Relaxed structures from a DFT study of Ir on Au's site at the 1/2⟨110⟩ 60° dislocation in Au (Fm-3m)

They can include metastable forms and reference structures, such as a clean host or a free molecule. Learned potentials proposed many of the starting structures, and made any amorphous part.

The defect in the dipole's cell (Au629Ir), relaxed in PBEsol with the first 423 atoms held:
630
Lattice="43.9403 0 -0.7218 1.2405 28.2963 0.7132 0 0 8.6613" pbc="T T T"
Au 20.598 1.246 -0.286
Au 22.343 3.484 -0.265
Au 42.462 10.467 -0.264
Au 44.093 12.923 -0.321
Au 29.203 5.614 -0.243
Au 34.266 5.583 -0.192
Au 24.117 5.735 -0.234
Au 30.933 7.942 -0.177
Au 25.957 8.037 -0.189
Au 40.888 8.031 -0.162
Au 37.557 10.347 -0.157
Au 39.202 12.779 -0.186
Au 41.219 1.049 -0.068
Au 39.33 5.637 -0.109
Au 35.922 7.942 -0.146
Au 32.637 10.303 -0.128
Au 27.719 10.375 -0.126
Au 42.842 3.41 -0.025
Au 24.541 12.894 -0.036
Au 21.354 15.452 0.074
Au 19.93 20.302 0.224
Au 3.418 10.666 0.269
Au 1.867 8.208 0.388
Au 1.799 15.387 0.369
Au 20.11 27.293 0.397
Au 0.494 5.775 0.713
Au 44.384 24.811 0.692
Au 2.457 1.239 0.805
Au 4.097 3.591 0.917
Au 7.662 1.351 1.085
Au 18.012 1.334 1.193
Au 12.848 1.4 1.218
Au 19.751 3.582 1.217
Au 31.735 5.588 1.218
Au 26.666 5.664 1.198
Au 21.545 5.822 1.233
Au 5.761 5.899 1.224
Au 43.357 8.107 1.224
Au 40.011 10.398 1.245
Au 41.647 12.837 1.196
Au 43.294 15.285 1.17
Au 9.334 3.659 1.262
Au 14.542 3.7 1.284
Au 36.798 5.597 1.295
Au 16.305 5.97 1.303
Au 33.429 7.931 1.283
Au 28.44 7.978 1.257
Au 38.409 7.977 1.301
Au 23.492 8.119 1.263
Au 18.646 8.322 1.307
Au 30.175 10.324 1.317
Au 35.1 10.313 1.308
Au 25.274 10.454 1.323
Au 43.805 1.14 1.448
Au 40.27 3.332 1.357
Au 41.872 5.698 1.374
Au 11.007 5.981 1.366
Au 9.122 8.33 1.445
Au 13.89 8.419 1.369
Au 20.42 10.669 1.357
Au 15.572 10.831 1.417
Au 22.11 13.006 1.426
Au 10.721 10.801 1.496
Au 12.356 13.234 1.533
Au 17.24 13.196 1.471
Au 18.917 15.545 1.533
Au 4.005 22.616 1.545
Au 2.067 27.171 1.468
Au 5.866 10.718 1.619
Au 7.485 13.149 1.627
Au 9.132 15.587 1.625
Au 14.023 15.634 1.564
Au 20.619 17.889 1.6
Au 10.79 18.008 1.618
Au 15.715 18.008 1.606
Au 7.477 20.34 1.625
Au 12.456 20.394 1.639
Au 9.081 22.722 1.625
Au 5.604 24.982 1.56
Au 7.237 27.334 1.633
Au 4.296 8.295 1.67
Au 4.246 15.476 1.737
Au 5.88 17.917 1.686
Au 2.531 20.204 1.712
Au 17.445 20.357 1.665
Au 14.144 22.739 1.703
Au 19.211 22.674 1.725
Au 10.732 25.063 1.705
Au 0.971 10.565 1.813
Au 2.598 13.026 1.765
Au 0.98 17.745 1.847
Au 20.953 24.951 1.775
Au 15.841 25.058 1.786
Au 12.407 27.382 1.825
Au 17.54 27.356 1.858
Au 43.414 27.073 2.108
Au 1.488 3.501 2.22
Au 3.093 5.848 2.314
Au 5.052 1.319 2.366
Au 20.598 1.246 2.601
Au 10.262 1.38 2.627
Au 22.343 3.484 2.622
Au 6.723 3.623 2.591
Au 29.203 5.614 2.644
Au 42.462 10.467 2.623
Au 44.093 12.923 2.566
Au 44.024 20.101 2.555
Au 15.429 1.388 2.66
Au 11.938 3.695 2.737
Au 17.148 3.66 2.698
Au 34.266 5.583 2.695
Au 24.117 5.735 2.653
Au 18.942 5.908 2.709
Au 30.933 7.942 2.711
Au 35.922 7.942 2.741
Au 25.957 8.037 2.698
Au 40.888 8.031 2.725
Au 21.054 8.219 2.725
Au 37.557 10.347 2.73
Au 39.202 12.779 2.701
Au 41.219 1.049 2.819
Au 39.33 5.637 2.779
Au 8.383 5.939 2.796
Au 13.651 5.997 2.784
Au 11.514 8.386 2.846
Au 16.263 8.397 2.781
Au 32.637 10.303 2.759
Au 27.719 10.375 2.761
Au 22.843 10.556 2.78
Au 17.998 10.77 2.828
Au 42.842 3.41 2.863
Au 13.146 10.839 2.897
Au 24.541 12.894 2.851
Au 19.678 13.114 2.891
Au 14.798 13.238 2.943
Au 1.439 22.538 2.922
Au 3.031 24.902 2.941
Au 6.713 8.3 2.967
Au 8.297 10.752 2.992
Au 9.92 13.196 3.019
Au 21.354 15.452 2.961
Au 11.576 15.624 3.033
Au 16.472 15.608 2.99
Au 18.173 17.963 3.049
Au 6.548 22.679 3.028
Au 4.653 27.264 2.984
Au 5.044 13.1 3.134
Au 6.69 15.538 3.118
Au 8.333 17.971 3.086
Au 13.252 18.023 3.052
Au 4.998 20.283 3.091
Au 19.93 20.302 3.111
Au 9.963 20.378 3.069
Au 14.952 20.387 3.098
Au 11.613 22.74 3.112
Au 8.168 25.039 3.072
Au 3.418 10.666 3.156
Au 3.428 17.845 3.199
Au 16.676 22.719 3.165
Au 18.393 25.019 3.232
Au 13.289 25.069 3.204
Au 9.827 27.364 3.191
Au 1.867 8.208 3.275
Au 1.799 15.387 3.256
Au 20.11 27.293 3.284
Au 14.975 27.384 3.3
Au 0.494 5.775 3.6
Au 44.384 24.811 3.579
Au 2.457 1.239 3.692
Au 4.097 3.591 3.804
Au 7.662 1.351 3.972
Au 18.012 1.334 4.08
Au 12.848 1.4 4.105
Au 19.751 3.582 4.104
Au 9.334 3.659 4.149
Au 31.735 5.588 4.105
Au 26.666 5.664 4.085
Au 21.545 5.822 4.12
Au 5.761 5.899 4.111
Au 28.44 7.978 4.144
Au 43.357 8.107 4.111
Au 40.011 10.398 4.132
Au 41.647 12.837 4.083
Au 43.294 15.285 4.057
Au 40.27 3.332 4.244
Au 14.542 3.7 4.171
Au 36.798 5.597 4.182
Au 16.305 5.97 4.191
Au 33.429 7.931 4.17
Au 38.409 7.977 4.188
Au 23.492 8.119 4.15
Au 18.646 8.322 4.194
Au 30.175 10.324 4.204
Au 35.1 10.313 4.195
Au 25.274 10.454 4.21
Au 20.42 10.669 4.245
Au 43.805 1.14 4.335
Au 41.872 5.698 4.261
Au 11.007 5.981 4.253
Au 9.122 8.33 4.332
Au 13.89 8.419 4.257
Au 15.572 10.831 4.304
Au 22.11 13.006 4.313
Au 10.721 10.801 4.383
Au 12.356 13.234 4.42
Au 17.24 13.196 4.358
Au 18.917 15.545 4.42
Au 4.005 22.616 4.433
Au 5.604 24.982 4.447
Au 2.067 27.171 4.355
Au 5.866 10.718 4.506
Au 7.485 13.149 4.514
Au 9.132 15.587 4.512
Au 14.023 15.634 4.451
Au 20.619 17.889 4.487
Au 10.79 18.008 4.505
Au 15.715 18.008 4.493
Au 7.477 20.34 4.512
Au 12.456 20.394 4.526
Au 9.081 22.722 4.512
Au 7.237 27.334 4.52
Au 4.296 8.295 4.557
Au 4.246 15.476 4.624
Au 5.88 17.917 4.573
Au 2.531 20.204 4.599
Au 17.445 20.357 4.552
Au 14.144 22.739 4.59
Au 19.211 22.674 4.612
Au 10.732 25.063 4.592
Au 0.971 10.565 4.7
Au 2.598 13.026 4.652
Au 0.98 17.745 4.734
Au 20.953 24.951 4.662
Au 15.841 25.058 4.673
Au 12.407 27.382 4.712
Au 17.54 27.356 4.746
Au 43.414 27.073 4.996
Au 1.488 3.501 5.107
Au 3.093 5.848 5.201
Au 5.052 1.319 5.253
Au 44.024 20.101 5.442
Au 20.598 1.246 5.488
Au 10.262 1.38 5.514
Au 15.429 1.388 5.547
Au 22.343 3.484 5.51
Au 6.723 3.623 5.478
Au 29.203 5.614 5.531
Au 24.117 5.735 5.54
Au 42.462 10.467 5.51
Au 44.093 12.923 5.453
Au 11.938 3.695 5.624
Au 17.148 3.66 5.586
Au 34.266 5.583 5.582
Au 18.942 5.908 5.596
Au 30.933 7.942 5.598
Au 35.922 7.942 5.628
Au 25.957 8.037 5.586
Au 40.888 8.031 5.612
Au 21.054 8.219 5.612
Au 32.637 10.303 5.647
Au 37.557 10.347 5.617
Au 27.719 10.375 5.648
Au 39.202 12.779 5.588
Au 41.219 1.049 5.706
Au 39.33 5.637 5.666
Au 8.383 5.94 5.683
Au 13.651 5.997 5.671
Au 11.514 8.386 5.733
Au 16.263 8.397 5.668
Au 22.843 10.556 5.667
Au 17.998 10.77 5.715
Au 24.541 12.894 5.738
Au 42.842 3.41 5.75
Au 13.145 10.839 5.784
Au 19.678 13.114 5.778
Au 14.798 13.238 5.83
Au 21.354 15.452 5.848
Au 1.439 22.538 5.809
Au 3.031 24.902 5.828
Au 6.713 8.3 5.855
Au 8.297 10.752 5.879
Au 9.92 13.196 5.906
Au 11.576 15.624 5.92
Au 16.472 15.608 5.877
Au 13.252 18.023 5.939
Au 18.173 17.963 5.936
Au 6.548 22.679 5.916
Au 4.653 27.264 5.871
Au 3.418 10.666 6.043
Au 5.044 13.1 6.021
Au 6.69 15.538 6.005
Au 8.333 17.971 5.973
Au 4.998 20.283 5.978
Au 19.93 20.302 5.998
Au 9.963 20.378 5.956
Au 14.952 20.387 5.985
Au 11.613 22.74 5.999
Au 8.168 25.039 5.959
Au 1.799 15.387 6.143
Au 3.428 17.845 6.086
Au 16.676 22.719 6.052
Au 18.393 25.019 6.119
Au 13.289 25.069 6.091
Au 9.827 27.364 6.078
Au 1.867 8.208 6.162
Au 20.11 27.293 6.171
Au 14.975 27.384 6.187
Au 0.494 5.775 6.487
Au 44.384 24.811 6.466
Au 2.457 1.239 6.579
Au 4.097 3.591 6.692
Au 7.662 1.351 6.859
Au 43.294 15.285 6.944
Au 18.012 1.334 6.968
Au 12.848 1.4 6.992
Au 19.751 3.582 6.991
Au 9.334 3.659 7.037
Au 31.735 5.588 6.992
Au 26.666 5.664 6.973
Au 21.545 5.822 7.007
Au 5.761 5.899 6.998
Au 28.44 7.978 7.031
Au 23.492 8.119 7.038
Au 43.357 8.107 6.999
Au 40.011 10.398 7.019
Au 41.647 12.837 6.971
Au 40.27 3.332 7.131
Au 14.542 3.7 7.058
Au 36.798 5.597 7.069
Au 41.872 5.698 7.149
Au 11.007 5.981 7.14
Au 16.305 5.97 7.078
Au 33.429 7.931 7.057
Au 38.409 7.977 7.075
Au 18.646 8.322 7.081
Au 13.89 8.419 7.144
Au 30.175 10.324 7.091
Au 35.1 10.313 7.083
Au 25.274 10.454 7.098
Au 20.42 10.669 7.131
Au 43.805 1.14 7.223
Au 9.122 8.33 7.219
Au 15.572 10.831 7.191
Au 22.11 13.006 7.2
Au 17.24 13.196 7.245
Au 2.067 27.171 7.242
Au 10.721 10.801 7.27
Au 12.356 13.234 7.307
Au 18.917 15.545 7.307
Au 14.023 15.634 7.338
Au 4.005 22.616 7.32
Au 5.604 24.982 7.334
Au 4.296 8.295 7.444
Au 5.866 10.718 7.393
Au 7.485 13.149 7.402
Au 9.132 15.587 7.399
Au 20.619 17.889 7.374
Au 10.79 18.008 7.392
Au 15.715 18.008 7.38
Au 7.477 20.34 7.399
Au 12.456 20.394 7.413
Au 17.445 20.357 7.439
Au 9.081 22.722 7.399
Au 7.237 27.334 7.407
Au 2.598 13.026 7.539
Au 4.246 15.476 7.511
Au 5.88 17.917 7.461
Au 2.531 20.204 7.486
Au 14.144 22.739 7.477
Au 19.211 22.674 7.499
Au 20.953 24.951 7.549
Au 10.732 25.063 7.479
Au 0.971 10.565 7.586
Au 0.98 17.745 7.621
Au 15.841 25.058 7.56
Au 12.407 27.382 7.599
Au 17.54 27.356 7.633
Au 43.414 27.073 7.883
Au 1.488 3.502 7.994
Au 5.052 1.319 8.14
Au 3.093 5.848 8.088
Au 44.024 20.101 8.33
Au 10.262 1.38 8.401
Au 15.429 1.388 8.434
Au 6.723 3.623 8.365
Au 11.938 3.695 8.511
Au 17.148 3.66 8.472
Au 18.942 5.908 8.483
Au 21.054 8.219 8.499
Au 8.383 5.939 8.569
Au 13.651 5.997 8.558
Au 11.514 8.386 8.62
Au 16.263 8.397 8.555
Au 22.843 10.556 8.554
Au 17.998 10.77 8.602
Au 6.713 8.3 8.741
Au 13.146 10.839 8.671
Au 19.678 13.114 8.665
Au 14.798 13.238 8.717
Au 1.439 22.538 8.695
Au 3.031 24.902 8.715
Au 8.297 10.752 8.766
Au 9.92 13.196 8.793
Au 11.576 15.624 8.807
Au 16.472 15.608 8.764
Au 13.252 18.023 8.826
Au 18.173 17.963 8.823
Au 9.963 20.378 8.843
Au 6.548 22.679 8.802
Au 8.168 25.039 8.846
Au 4.653 27.264 8.757
Au 5.044 13.1 8.908
Au 6.69 15.538 8.892
Au 8.333 17.971 8.86
Au 4.998 20.283 8.865
Au 14.952 20.387 8.872
Au 11.613 22.74 8.886
Au 16.676 22.719 8.939
Au 3.428 17.845 8.973
Au 18.393 25.019 9.006
Au 13.289 25.069 8.977
Au 9.827 27.364 8.965
Au 14.975 27.384 9.074
Au 30.897 0.947 -0.382
Au 25.764 1.043 -0.362
Au 36.043 0.949 -0.279
Au 27.481 3.315 -0.309
Au 32.586 3.256 -0.284
Au 37.707 3.277 -0.156
Au 40.848 15.216 -0.199
Au 42.471 17.648 -0.216
Au 29.423 12.729 -0.066
Au 34.314 12.701 -0.105
Au 35.971 15.121 -0.088
Au 37.596 17.567 -0.058
Au 31.096 15.101 -0.016
Au 26.219 15.232 0.034
Au 32.742 17.508 0.034
Au 39.176 20.027 -0.023
Au 27.902 17.573 0.098
Au 23.052 17.791 0.144
Au 29.63 19.936 0.142
Au 34.377 19.936 0.086
Ir 32.227 22.348 0.143
Au 37.454 22.375 0.123
Au 24.841 20.127 0.198
Au 26.96 22.428 0.212
Au 33.902 24.621 0.188
Au 28.715 24.678 0.224
Au 21.761 22.607 0.271
Au 39.135 24.689 0.312
Au 23.533 24.857 0.301
Au 30.44 26.942 0.259
Au 35.596 26.924 0.287
Au 25.276 27.092 0.323
Au 40.815 26.993 0.542
Au 42.773 22.468 0.582
Au 33.468 0.942 1.09
Au 28.334 0.976 1.063
Au 23.184 1.14 1.117
Au 30.034 3.274 1.135
Au 24.921 3.387 1.15
Au 35.144 3.258 1.212
Au 38.637 0.98 1.279
Au 36.76 12.732 1.305
Au 38.407 15.17 1.306
Au 40.024 17.603 1.319
Au 41.593 20.026 1.28
Au 31.869 12.698 1.362
Au 26.978 12.796 1.392
Au 33.534 15.1 1.395
Au 35.171 17.52 1.435
Au 28.655 15.143 1.454
Au 23.785 15.34 1.499
Au 30.325 17.512 1.514
Au 32.016 19.959 1.547
Au 36.768 19.985 1.488
Au 25.476 17.675 1.566
Au 27.249 20.017 1.616
Au 34.783 22.336 1.554
Au 29.648 22.361 1.594
Au 31.35 24.624 1.618
Au 36.52 24.65 1.649
Au 22.4 20.227 1.661
Au 40.098 22.419 1.677
Au 24.339 22.52 1.691
Au 26.127 24.754 1.707
Au 33.025 26.932 1.703
Au 27.861 27.002 1.731
Au 38.206 26.962 1.822
Au 22.69 27.199 1.807
Au 41.768 24.723 1.987
Au 30.897 0.948 2.504
Au 25.765 1.042 2.527
Au 36.05 0.957 2.608
Au 27.482 3.316 2.577
Au 32.587 3.257 2.603
Au 37.708 3.278 2.731
Au 40.847 15.216 2.688
Au 42.471 17.649 2.671
Au 29.421 12.728 2.822
Au 34.314 12.703 2.782
Au 35.971 15.123 2.799
Au 37.593 17.567 2.83
Au 31.096 15.098 2.872
Au 26.218 15.231 2.921
Au 32.741 17.509 2.917
Au 39.175 20.027 2.864
Au 27.899 17.572 2.984
Au 23.052 17.792 3.031
Au 29.637 19.938 3.028
Au 34.388 19.926 2.981
Au 32.224 22.346 3.016
Au 37.446 22.375 3
Au 24.842 20.127 3.087
Au 26.968 22.432 3.089
Au 33.947 24.647 3.084
Au 28.739 24.67 3.103
Au 30.451 26.934 3.14
Au 21.764 22.607 3.16
Au 39.139 24.689 3.199
Au 23.534 24.856 3.188
Au 35.618 26.947 3.174
Au 25.277 27.091 3.21
Au 40.819 26.994 3.43
Au 42.77 22.468 3.47
Au 28.337 0.971 3.949
Au 33.47 0.946 3.979
Au 23.185 1.139 4.003
Au 30.034 3.272 4.022
Au 24.92 3.387 4.036
Au 35.145 3.26 4.099
Au 38.638 0.982 4.167
Au 31.87 12.695 4.249
Au 36.759 12.732 4.192
Au 38.407 15.168 4.192
Au 40.024 17.603 4.206
Au 41.593 20.026 4.167
Au 26.978 12.797 4.279
Au 28.656 15.144 4.341
Au 33.531 15.1 4.284
Au 35.167 17.514 4.324
Au 23.786 15.342 4.386
Au 30.324 17.507 4.398
Au 32.006 19.928 4.447
Au 36.775 19.985 4.379
Au 25.477 17.678 4.454
Au 27.254 20.023 4.502
Au 22.399 20.227 4.548
Au 34.844 22.34 4.452
Au 29.576 22.362 4.5
Au 31.339 24.632 4.521
Au 36.539 24.661 4.538
Au 40.086 22.417 4.563
Au 24.35 22.522 4.578
Au 26.133 24.753 4.592
Au 33.026 26.938 4.588
Au 27.868 26.997 4.617
Au 38.212 26.967 4.71
Au 22.69 27.198 4.693
Au 41.769 24.721 4.875
Au 30.898 0.945 5.393
Au 25.764 1.044 5.412
Au 36.05 0.957 5.496
Au 27.482 3.315 5.464
Au 32.587 3.256 5.491
Au 37.708 3.279 5.618
Au 40.847 15.216 5.575
Au 42.471 17.649 5.557
Au 29.422 12.729 5.708
Au 34.315 12.701 5.669
Au 35.971 15.124 5.687
Au 37.595 17.565 5.717
Au 31.096 15.099 5.759
Au 26.219 15.231 5.808
Au 32.741 17.51 5.814
Au 39.176 20.026 5.752
Au 27.899 17.572 5.872
Au 23.052 17.792 5.918
Au 29.637 19.939 5.917
Au 34.387 19.927 5.855
Au 32.213 22.35 5.93
Au 37.444 22.375 5.908
Au 33.945 24.647 5.947
Au 24.843 20.127 5.971
Au 26.969 22.432 5.995
Au 21.765 22.607 6.044
Au 28.741 24.668 6.002
Au 30.452 26.932 6.039
Au 39.135 24.689 6.087
Au 23.534 24.857 6.076
Au 35.617 26.946 6.063
Au 25.277 27.091 6.096
Au 40.816 26.993 6.317
Au 42.771 22.467 6.355
Au 28.334 0.976 6.835
Au 33.47 0.942 6.867
Au 23.185 1.14 6.891
Au 30.034 3.274 6.909
Au 24.921 3.388 6.924
Au 35.145 3.258 6.987
Au 38.634 0.98 7.054
Au 31.869 12.698 7.136
Au 36.759 12.732 7.079
Au 38.407 15.169 7.08
Au 40.024 17.602 7.093
Au 41.593 20.025 7.054
Au 26.978 12.796 7.166
Au 28.656 15.144 7.228
Au 33.533 15.099 7.17
Au 35.171 17.52 7.214
Au 23.785 15.341 7.273
Au 30.326 17.514 7.285
Au 25.475 17.675 7.341
Au 32.012 19.961 7.349
Au 36.768 19.985 7.268
Au 27.249 20.017 7.388
Au 22.4 20.227 7.434
Au 34.775 22.34 7.352
Au 29.644 22.364 7.405
Au 40.097 22.418 7.449
Au 31.352 24.624 7.428
Au 36.516 24.65 7.427
Au 24.34 22.52 7.465
Au 26.128 24.753 7.478
Au 33.027 26.931 7.475
Au 27.863 27.001 7.499
Au 38.202 26.961 7.599
Au 22.689 27.199 7.58
Au 41.766 24.722 7.76
